Simulation summary

wurtzite ZnO with Cd on 16.7% of the cation sites, stress-free, one quasi-random Zn40Cd8O48 cell, single domain / r²SCAN+rVV10 (remark: not checked against measurements) / piezoelectric constant e33 1.41 C/m² / piezoelectric constant e31 -0.68 C/m² / piezoelectric constant e15 -0.54 C/m² / piezoelectric constant e31,f of a clamped film -1.50 C/m²
polar orthorhombic (Pca21) Hf0.5Zr0.5O2 with Al on 12.5% of the cation sites and compensating vacancies on 3.12% of the O sites, no applied stress, random alloy modelled by one Hf14Zr14Al4O62 SQS, single-domain, axis convention: 1 the longest axis, 3 parallel to P on the fluorite-referenced branch / DFT-PBEsol (remark: not checked against measurements; a more distorted form of the stress-free polar phase is lower; linear only in small strains) / piezoelectric constant e33 -2.72 C/m² / piezoelectric constant e31 -1.08 C/m² / piezoelectric constant e32 -1.52 C/m² / piezoelectric constant e15 -0.21 C/m² / piezoelectric constant e24 0.63 C/m²
polar orthorhombic (Pca21) Hf0.5Zr0.5O2 with Ca on 3.12% of the cation sites and compensating vacancies on 1.56% of the O sites, (001)-oriented film, ε = 0% (biaxial), one Zr16Hf15CaO63 special quasirandom structure, monodomain, x1 along the long cell axis, x3 along P referenced to fluorite / r²SCAN+rVV10 (remark: not checked against measurements) / piezoelectric constant e33 -1.38 C/m² / piezoelectric constant e31 -1.28 C/m² / piezoelectric constant e32 -1.61 C/m² / piezoelectric constant e15 -0.19 C/m² / piezoelectric constant e24 0.64 C/m²
AlN (wurtzite), Mg content 6.25% and W content 2.08% of cation sites, single-domain, fully relaxed Al44Mg3WN48 supercell, one special quasi-random structure / DFT-r2SCAN (remark: not checked against measurements) / piezoelectric constant e33 1.61 C/m² / piezoelectric constant e31 -0.58 C/m² / piezoelectric constant e15 -0.28 C/m² / piezoelectric constant e31,f of a clamped film -1.09 C/m²
w-AlN:Nd with Nd at 8.33% of cation sites, single-domain, fully relaxed Al44Nd4N48 supercell, one special quasi-random structure / DFT-PBEsol (remark: not checked against measurements) / piezoelectric constant e33 1.63 C/m² / piezoelectric constant e31 -0.65 C/m² / piezoelectric constant e15 -0.40 C/m² / piezoelectric constant e31,f of a clamped film -1.23 C/m²
polar orthorhombic (Pca21) Hf0.5Zr0.5O2 with Sr on 3.12% of the cation sites and compensating vacancies on 1.56% of the O sites, (111)-oriented film, ε = +1% (biaxial), one Zr16Hf15SrO63 special quasirandom structure, monodomain, x1 along the long cell axis, x3 along P referenced to fluorite / DFT-r2SCAN (remark: not checked against measurements) / piezoelectric constant e33 -1.26 C/m² / piezoelectric constant e31 -2.05 C/m² / piezoelectric constant e32 -1.74 C/m² / piezoelectric constant e15 -0.38 C/m² / piezoelectric constant e24 0.59 C/m²
polar orthorhombic (Pca21) Hf0.5Zr0.5O2 with Sb on 18.8% of the cation sites and compensating vacancies on 4.69% of the O sites, no applied stress, random alloy modelled by one Hf13Zr13Sb6O61 SQS, single-domain, axis convention: 1 the longest axis, 3 parallel to P on the fluorite-referenced branch / DFT-r2SCAN (remark: not checked against measurements) / piezoelectric constant e33 -0.96 C/m² / piezoelectric constant e31 -1.97 C/m² / piezoelectric constant e32 -1.29 C/m² / piezoelectric constant e15 -0.56 C/m² / piezoelectric constant e24 0.39 C/m²
AlN (wurtzite), Mg content 16.7% and Zr content 16.7% of cation sites, (0001) film, +3% epitaxial strain, one Al32Mg8Zr8N48 SQS supercell, single-domain state / DFT (LDA) (remark: not checked against measurements) / piezoelectric constant e33 3.82 C/m² / piezoelectric constant e31 -0.73 C/m² / piezoelectric constant e15 -0.14 C/m² / piezoelectric constant e31,f of a clamped film -4.27 C/m²